SrBaSbI (space group R3m, #160)
functional: TASK
electron effective mass: 0.45 m_e

ordered In₀.₅Al₀.₅P₀.₂₅As₀.₇₅ (space group P3m1, #156)
functional: DFT (PBEsol)
electron effective mass: 0.07 m_e

ordered PbSe₀.₇₅Te₀.₂₅, atomically thin sheet
functional: HSEsol
remark: doubtful
electron effective mass: 0.13 m_e

y-yttrium pyrosilicate
functional: r2SCAN meta-GGA
electron effective mass: 0.49 m_e